- CuNi2Sn (Fm-3m): DFT (PBE) mean density of states in a window of roughly ±0.2 eV centred on E_F 0.566 states/eV per atom, average electron speed at the Fermi level 6.025 10⁵ m/s, elastic constant C11 147.1 GPa, elastic constant C12 149.9 GPa, elastic constant C44 86.53 GPa
- Mo3WSeTe7, free-standing 2D crystal, biaxial in-plane strain ε = +0.5%: DFT (PBEsol) mean density of states in a window of roughly ±0.2 eV centred on E_F 0.294 states/eV per atom, E_strain 0.426 meV/atom, mean normal membrane stress (tension positive) 1.029 N/m
- PtNbSe2Te2 (No. 10), 1 GPa: PBE+D3(BJ) mean density of states in a window of roughly ±0.2 eV centred on E_F 0.730 states/eV per atom
- HfN (hafnium(III) nitride) (No. 186): r2SCAN+SOC mean density of states in a window of roughly ±0.2 eV centred on E_F 0.676 states/eV per atom, average electron speed at the Fermi level 3.891 10⁵ m/s
- ZrHfCN (No. 160): r2SCAN meta-GGA mean density of states in a window of roughly ±0.2 eV centred on E_F 0.232 states/eV per atom, average electron speed at the Fermi level 8.856 10⁵ m/s
- Ge3C (No. 156): DFT (PBEsol) (remark: doubtful) mean density of states in a window of roughly ±0.2 eV centred on E_F 0.182 states/eV per atom, average electron speed at the Fermi level 4.891 10⁵ m/s
- Ni6FeMn (No. 123), under biaxial strain of +3.6% in the (110) plane: TPSS mean density of states in a window of roughly ±0.2 eV centred on E_F 0.672 states/eV per atom, spin polarization near the Fermi level -42.39 %, max. atomic spin moment m_s 3.385 Bohr magnetons
- hcp Ru (P63/mmc): MS2 mean density of states in a window of roughly ±0.2 eV centred on E_F 0.762 states/eV per atom, average electron speed at the Fermi level 6.939 10⁵ m/s
- SbAlNP (No. 160), lattice parameters set to GaAlNP values: DFT-LDA mean density of states in a window of roughly ±0.2 eV centred on E_F 0.394 states/eV per atom, average electron speed at the Fermi level 5.451 10⁵ m/s
- PdTi2ZrSi4 (No. 6), under biaxial strain of +0.5% in the (010) plane: DFT (PBEsol) mean density of states in a window of roughly ±0.2 eV centred on E_F 0.651 states/eV per atom, E_strain 0.558 meV/atom, average in-plane normal stress (+ tensile, − compressive) 1.081 GPa
- Al6NbTi (No. 65), -0.5% uniaxial deformation along [100]: r2SCAN meta-GGA mean density of states in a window of roughly ±0.2 eV centred on E_F 0.290 states/eV per atom, E_strain 0.372 meV/atom, uniaxial tensile stress (negative in compression) -1.567 GPa
- WTiCN (No. 160): r2SCAN meta-GGA mean density of states in a window of roughly ±0.2 eV centred on E_F 0.316 states/eV per atom, average electron speed at the Fermi level 6.463 10⁵ m/s
- AlCu2Ag (No. 216): DFT (PBEsol) mean density of states in a window of roughly ±0.2 eV centred on E_F 0.263 states/eV per atom, average electron speed at the Fermi level 12.50 10⁵ m/s
- Al2CaSrO6 (No. 123), -0.75% uniaxial deformation along [001]: r2SCAN meta-GGA mean density of states in a window of roughly ±0.2 eV centred on E_F 0.608 states/eV per atom
- B2 HgLa: rSCAN mean density of states in a window of roughly ±0.2 eV centred on E_F 1.377 states/eV per atom, average electron speed at the Fermi level 3.222 10⁵ m/s
- D019 SnTi3 (No. 194): DFT (PBEsol) mean density of states in a window of roughly ±0.2 eV centred on E_F 1.022 states/eV per atom
- Ti2PdAu (Pmm2), +0.75% uniaxial strain along [001]: DFT (PBE) mean density of states in a window of roughly ±0.2 eV centred on E_F 1.122 states/eV per atom, average electron speed at the Fermi level 2.660 10⁵ m/s, E_strain 0.488 meV/atom, uniaxial tensile stress (negative in compression) 1.224 GPa
- BiAu5 (No. 155): DFT-LDA mean density of states in a window of roughly ±0.2 eV centred on E_F 0.256 states/eV per atom
- Ti3NbSi4 (No. 47): DFT (PBE) mean density of states in a window of roughly ±0.2 eV centred on E_F 0.577 states/eV per atom
- CuAu7 (No. 12), under biaxial strain of +3% in the (100) plane: DFT-LDA (remark: doubtful: the k-mesh, or the interpolation on it, may be too coarse) mean density of states in a window of roughly ±0.2 eV centred on E_F 0.281 states/eV per atom
- L12 Ni3Fe: DFT (PBEsol) mean density of states in a window of roughly ±0.2 eV centred on E_F 0.710 states/eV per atom, average electron speed at the Fermi level 3.388 10⁵ m/s, spin polarization near the Fermi level -58.72 %, max. atomic spin moment m_s 2.863 Bohr magnetons; vs experiment: ordered moment = 3.1 μB (single crystal, for Fe, 300 K, atomically ordered, neutron scattering)
- VZrC2 (No. 12), -0.8% uniaxial deformation along [100]: RPBE mean density of states in a window of roughly ±0.2 eV centred on E_F 0.451 states/eV per atom
- Al3Ag (No. 123): r2SCAN meta-GGA mean density of states in a window of roughly ±0.2 eV centred on E_F 0.284 states/eV per atom, average electron speed at the Fermi level 11.76 10⁵ m/s
- CuSn2CdO4 (No. 44): DFT-LDA mean density of states in a window of roughly ±0.2 eV centred on E_F 0.362 states/eV per atom, max. atomic spin moment m_s 0.000 Bohr magnetons